Simulation summary

1. a-InGaZnO₄ model prepared by cooling at 270 K/ps, O atom (bonded to 2 In and 1 Ga at 1.81 to 2.14 Å), undefected host, quenched structure no. 6: LAK on r2SCAN geometries (remark: such values missed their lab check; a learned potential made the glass) quadrupole coupling C_Q of ¹⁷O 4.42 MHz